Simulation summary

Compound & Symmetry & System & Theory & DOS within ~0.4 eV of E_F [states/eV per atom] \\
\hline
hexagonal W2MoNbS8 & #187 & Sb_{W} defect, substituted fraction x = 1/6 & PBE+D3(BJ) & 0.265 \\